First-principles data

We ran rev-vdW-DF2 on N2O adsorbed on PF3-precovered Ru(0001) with 2.9 PF3 per nm² (periodic surface cell of 1.02 square nanometres) and found that its minimum adsorbate–surface N–Ru distance is 1.99 Å, its minimum adsorbate–surface O–Ru distance is 2.08 Å, its adsorbate N–N bond length is 1.38 Å and its N–O bond distance in the adsorbate is 1.38 Å.